{"compound": "rhombohedral ZrTa₂Ir₂Ga₂", "space_group": "R3̄m, #166", "method": "HSEsol", "density of states within about 0.4 eV of the Fermi level [states/eV per atom]": 0.231}
{"compound": "cubic LaAuCu₄", "space_group": "F4̄3m, #216", "system": "point defect Pt_Au, sublattice concentration 1/4", "method": "WC", "density of states within about 0.4 eV of the Fermi level [states/eV per atom]": 0.475}
{"compound": "orthorhombic IrIn₃", "space_group": "Cmcm, #63", "system": "point defect V_In× (12-fold site), 24-site supercell", "method": "TM", "density of states within about 0.4 eV of the Fermi level [states/eV per atom]": 0.425}
{"compound": "hexagonal Mg₂RhGa", "space_group": "P6₃/mmc, #194", "method": "MS-B86bl", "density of states within about 0.4 eV of the Fermi level [states/eV per atom]": 0.515}
{"compound": "AuIn2", "space_group": "Fm-3m", "system": "Hg substituting for In, 1 in 16", "method": "LDA", "density of states within about 0.4 eV of the Fermi level [states/eV per atom]": 0.343}
{"compound": "TaVPd2", "space_group": "P4mm", "method": "rMS-RPBEl", "remark": "doubtful: the cells may be in different spin or electronic states, so their differences needn't come from the stated change", "density of states within about 0.4 eV of the Fermi level [states/eV per atom]": 0.718}
{"compound": "ZrAgZnSn", "space_group": "Pmmm", "system": "neutral Zr-on-Zn antisite, 32-atom cell", "method": "r2SCAN+rVV10", "density of states within about 0.4 eV of the Fermi level [states/eV per atom]": 0.370}
{"compound": "MgTiFe4", "space_group": "F-43m", "method": "optB88-vdW", "remark": "doubtful", "density of states within about 0.4 eV of the Fermi level [states/eV per atom]": 0.912, "spin polarisation near the Fermi level [%]": -2.37, "largest spin moment on one atom [μB]": 1.740}
{"compound": "TaW2Mo", "space_group": "P4mm", "system": "neutral Mo-on-W antisite (14-fold site), 32-atom cell", "method": "MS0", "density of states within about 0.4 eV of the Fermi level [states/eV per atom]": 0.435}
{"compound": "monoclinic CrTi₂NbN₄", "space_group": "P2/m, #10", "system": "point defect Mo_Nb, sublattice concentration 1/4", "method": "r2SCAN+rVV10", "density of states within about 0.4 eV of the Fermi level [states/eV per atom]": 0.423, "spin polarisation near the Fermi level [%]": 3.11, "net spin moment of the cell [μB]": 9.314, "largest spin moment on one atom [μB]": 2.333}
{"compound": "chromium gallium carbide MAX phase", "space_group": "P6₃/mmc, #194", "system": "point defect Hg_Ga, sublattice concentration 1/8", "method": "r2SCAN+rVV10", "density of states within about 0.4 eV of the Fermi level [states/eV per atom]": 0.677, "spin polarisation near the Fermi level [%]": 47.05, "net spin moment of the cell [μB]": 28.44, "largest spin moment on one atom [μB]": 2.103}
{"compound": "A15 Ta3Au", "space_group": "Pm-3n", "method": "PBEsol", "density of states within about 0.4 eV of the Fermi level [states/eV per atom]": 1.095}
{"compound": "monoclinic Y₆SiAs₂Se₃", "space_group": "C2/m, #12", "method": "HSE06", "density of states within about 0.4 eV of the Fermi level [states/eV per atom]": 0.247}
{"compound": "rhombohedral Bi₁₀Te₃", "space_group": "R3̄m, #166", "system": "point defect V_Bi× (site 2 of 5), 52-site supercell", "method": "r2SCAN+D3(BJ)", "density of states within about 0.4 eV of the Fermi level [states/eV per atom]": 0.245}
{"compound": "orthorhombic Mg₅La₆Ag", "space_group": "Cmmm, #65", "method": "PBEsol", "density of states within about 0.4 eV of the Fermi level [states/eV per atom]": 1.021, "shear modulus (Hill average) [GPa]": 19.82, "Young's modulus (Hill average) [GPa]": 50.88, "Poisson's ratio (Hill average)": 0.284, "longitudinal speed of sound in a polycrystal [km/s]": 3.613, "transverse speed of sound in a polycrystal [km/s]": 1.985}
{"compound": "anti-ReO3-type trisodium nitride", "method": "r²SCAN", "density of states within about 0.4 eV of the Fermi level [states/eV per atom]": 0.646}